Simulation summary

Within r2SCAN+rVV10, C7H10Al3FNO12P3 (#2) is found to have a N 2p electron count per atom (filled states) of 3.1, a centroid of the occupied N 2p PDOS (E_VBM = 0) of -5.89 eV, a H 1s electron count per atom (filled states) of 0.7, a centroid of the occupied H 1s PDOS (E_VBM = 0) of -4.81 eV, an Al 3p electron count per atom (filled states) of 0.7 and a centroid of the occupied Al 3p PDOS (E_VBM = 0) of -4.70 eV. Within r2SCAN, the Ti-Mo compound TiMo3 (#225) (remark: metallic, and in good metals electrons carry most of the heat) is found to have an electronic thermal conductivity κ_e at 300 K estimated using the Wiedemann-Franz law of 85 W/m-K, a bulk modulus divided by modulus of rigidity of 3.35, a longitudinal wave speed c_L of 5.99 km/s, a shear wave velocity of 2.77 km/s, a mean sound speed of 3.12 km/s, a θ_D of 372 K and a minimum lattice thermal conductivity κ_min of 1.0 W/m-K. Within r2SCAN, Sc2Ir5GeSi2 (#127) is found to have a Sc 3d electron count per atom (filled states) of 1.8, a Sc 3d-band center vs. E_F (occupied states) of -3.13 eV, an Ir 5d electron count per atom (filled states) of 8.1, an Ir 5d-band center vs. E_F (occupied states) of -3.55 eV, a Ge 4s electron count per atom (filled states) of 1.4 and a Ge 4s-band center vs. E_F (occupied states) of -9.79 eV. cesium copper silver phosphide (Cs4CuAgP2) (#12) was studied in r2SCAN+rVV10, where its nearest-neighbour bond length d(Cu–P) equals 2.23 angstrom, its nearest-neighbour bond length d(Ag–P) equals 2.43 angstrom and its nearest-neighbour bond length d(Cs–Ag) equals 3.61 angstrom.